DFT results

Q: What does r²SCAN+rVV10 give for PtGe64 in R-3m?
A: The ρ is 5.49 g/cm3, the energy above the convex hull of competing phases is 41 meV atom⁻¹ and the atomization energy per atom is 4.07 eV atom⁻¹.

Q: What does r²SCAN+rVV10 give for Rh7ReSe36Cl24 in P1?
A: The ρ is 4.32 g/cm3, the energy above the convex hull of competing phases is 18 meV atom⁻¹ and the atomization energy per atom is 3.07 eV atom⁻¹.

Task: estimate the r²SCAN result for tetragonal SrLa2Se4 in I-42d.
Answer: ρ 5.88 g/cm3, energy above the convex hull of competing phases -5 meV atom⁻¹ and atomization energy per atom 5.19 eV atom⁻¹

Q: What does r²SCAN give for Fe8Ga in R-3?
A: The ρ is 8.00 g/cm3, the energy above the convex hull of competing phases is -3 meV atom⁻¹, the atomization energy per atom is 4.52 eV atom⁻¹ and the density of states at the Fermi level is 0.50 per eV per atom.

Q: What does r²SCAN+rVV10 give for orthorhombic CsHgSbSe3 in Cmc21?
A: The ρ is 6.03 g/cm3, the energy above the convex hull of competing phases is 31 meV atom⁻¹ and the atomization energy per atom is 2.68 eV atom⁻¹.

Q: What does r²SCAN give for 12R-Ba4CeMn3O12?
A: The ρ is 6.22 g/cm3, the energy above the convex hull of competing phases is -9 meV atom⁻¹ and the atomization energy per atom is 5.64 eV atom⁻¹.

Task: estimate the r²SCAN result for triclinic Al17O21N3 in P1.
Answer: ρ 3.70 g/cm3, energy above the convex hull of competing phases 52 meV atom⁻¹ and atomization energy per atom 6.31 eV atom⁻¹

Task: estimate the r²SCAN result for cubic Ba2ZnTeO6 in Fm-3m.
Answer: ρ 6.92 g/cm3, energy above the convex hull of competing phases -42 meV atom⁻¹ and atomization energy per atom 4.69 eV atom⁻¹

Q: What does r²SCAN give for SrAuIn3 in I4mm?
A: The ρ is 7.90 g/cm3, the energy above the convex hull of competing phases is -21 meV atom⁻¹, the atomization energy per atom is 3.05 eV atom⁻¹ and the density of states at the Fermi level is 0.37 per eV per atom.

Task: estimate the SCAN result for alpha-cristobalite gallium orthophosphate.
Answer: ρ 3.32 g/cm3
Experimentally, it has a density of 3.26 g/cm³ (orthorhombic (pseudotetragonal), metastable modification, X-ray density).

Q: What does r²SCAN give for orthorhombic PuPt in Cmcm?
A: The ρ is 15.74 g/cm3, the energy above the convex hull of competing phases is -64 meV atom⁻¹, the atomization energy per atom is 5.52 eV atom⁻¹ and the density of states at the Fermi level is 0.85 per eV per atom.

Task: estimate the r²SCAN result for cubic ZnMn2Se4 in Fd-3m.
Answer: ρ 5.39 g/cm3, energy above the convex hull of competing phases 33 meV atom⁻¹, atomization energy per atom 3.35 eV atom⁻¹ and density of states at the Fermi level 0.39 per eV per atom